formula & system & method & remark & C_Q(⁶⁷Zn) [MHz] \\
\hline
amorphous gallium-zinc oxide (1:2 Ga:Zn) & Zn atom (bonded to 4 O; 3.53 Å from the defect) at interstitial H (charge -1; as H on metal; nearest metals Ga at 1.5 Å, Ga at 2.6 Å, Zn at 2.9 Å, Zn at 3.0 Å and Ga at 3.1 Å) & LAK on r²SCAN geometries & such values missed their lab check; a learned potential made the glass; usually not the lowest form at this charge; includes a lasting rearrangement of the glass & 15.7 \\
amorphous indium-zinc oxide (1:2 In:Zn) & Zn atom (bonded to 4 O at 1.90 to 2.15 Å), quenched structure 5, no defects & LAK on r²SCAN geometries & such values missed their lab check; a learned potential made the glass & 30.2 \\